First-principles data

We ran DFT-PBEsol on AlCo intermetallic (P-6m2) and found that its magnetic moment is 0.30 μB per atom.

We ran DFT (LDA) on Fe2Co3Ni3 intermetallic (P-4m2) (+1% biaxial strain in (001), no Poisson relaxation) and found that its magnetic moment is 1.44 μB per atom.

We ran DFT-PBE on defect chalcopyrite Ga2MnS4 and found that its magnetic moment is 0.71 μB per atom.

We ran DFT-PBEsol on Mn3Fe4Co intermetallic (C2/m) (-1% [100] uniaxial strain) and found that its magnetic moment is 1.69 μB per atom.

When Ca5Ni2Sb (calcium nickel antimonide) (I4/mcm) is calculated with DFT-PBE, the magnetic moment is 0.00 μB per atom.

We ran WC on Co3Ag (P-6m2) (on the lattice of Co3Pd) and found that its magnetic moment is 1.18 μB per atom.

We ran DFT-PBEsol on VCoSi (vanadium cobalt silicide) (P-62m) (fixed TiCoSi cell) and found that its magnetic moment is 0.27 μB per atom.

When B2 CoZr (Pm-3m) is calculated with DFT-r2SCAN, the magnetic moment is 0.50 μB per atom.

We ran DFT-r2SCAN on LiCoPtO4 (lithium cobalt platinum oxide) (Imma) and found that its magnetic moment is 0.00 μB per atom.

We ran DFT-r2SCAN on Fe4Co3Ni intermetallic (Cmmm) and found that its magnetic moment is 2.25 μB per atom.

We ran DFT-r2SCAN on Ni3Fe intermetallic (C2/m) (under biaxial strain of +1% in the (001) plane) and found that its magnetic moment is 1.26 μB per atom. As measured, unstrained Ni3Fe (Cu3Au type, Pm-3m) has a saturation moment per atom of 1.2 μB (0 K, ordered state).

We ran PBE+U on Bi2Co2Al2O9 (bismuth cobalt aluminum oxide) (Pbam) and found that its magnetic moment is 0.00 μB per atom.

We ran r²SCAN+rVV10 on Ni2Cu intermetallic (I4/mmm) and found that its magnetic moment is 0.44 μB per atom.

When MnFePt2 (I-4m2) (-1.5% uniaxial strain along [001]) is calculated with DFT-PBE, the magnetic moment is 0.14 μB per atom.

When RuCoNi intermetallic (P3m1) (under biaxial strain of +1% in the (0001) plane) is calculated with DFT-PBEsol (remark: doubtful), the magnetic moment is 0.56 μB per atom.

When MnAu (Pm-3m) (on the lattice of MnZn) is calculated with AM05, the magnetic moment is 0.00 μB per atom.

When KLaRu2O6 (P4/mmm) is calculated with HSEsol (remark: doubtful), the magnetic moment is 0.40 μB per atom.

We ran HSEsol on Sr2RuSnO6 (strontium ruthenium tin oxide) (I4/m) (pressure: 10 GPa) and found that its magnetic moment is 0.20 μB per atom.

When Li2MnN2 (lithium manganese nitride) (P-3m1) is calculated with DFT-PBEsol, the magnetic moment is 0.60 μB per atom.

We ran DFT-PBE on Mn6AuZnN2 (manganese gold zinc nitride) (P4/mmm) and found that its magnetic moment is 1.01 μB per atom.

We ran DFT-PBEsol on γ′-Fe2NNi2 and found that its magnetic moment is 1.18 μB per atom.

We ran DFT-PBEsol on TbAg2Ga intermetallic (Fm-3m) (-0.8% [001] uniaxial strain) and found that its magnetic moment is 1.48 μB per atom.

We ran vdW-DF-cx on V4W4SnSi3 (vanadium tungsten tin silicide) (P-43m) (fixed V4Co4SnSi3 cell) and found that its magnetic moment is 0.23 μB per atom.

We ran MS2 on Cr3Si (chromium silicide) (Fm-3m) (under biaxial strain of +2% in the (110) plane) (remark: doubtful) and found that its magnetic moment is 0.50 μB per atom.

When Li2VSe2 (lithium vanadium selenide) (Fmm2) (under biaxial strain of +2% in the (001) plane) is calculated with PW91, the magnetic moment is 0.60 μB per atom.

When Li2Fe3B2 (lithium iron boride) (Pbam) is calculated with DFT-PBE, the magnetic moment is 0.50 μB per atom.

We ran DFT-PBE on Fe2PdPt3Ni2 intermetallic (Pmmm) and found that its magnetic moment is 1.17 μB per atom.

We ran DFT-r2SCAN on BaTi2HfO6 (barium titanium hafnium oxide) (R32) (pressure: 6 GPa) and found that its magnetic moment is 0.19 μB per atom.

We ran LAK on TbO2 (terbium oxide) (Fm-3m) (fixed PrO2 cell) and found that its magnetic moment is 2.33 μB per atom.

We ran rev-vdW-DF2 on MoReSe3Te (P3m1) (at 1.5 GPa) and found that its magnetic moment is 0.06 μB per atom.

When FeNiB2 (iron nickel boride) (I4_1md) is calculated with DFT-PBEsol, the magnetic moment is 0.19 μB per atom.

When Ti2CuAl intermetallic (P4/mmm) is calculated with DFT-PBEsol, the magnetic moment is 0.00 μB per atom.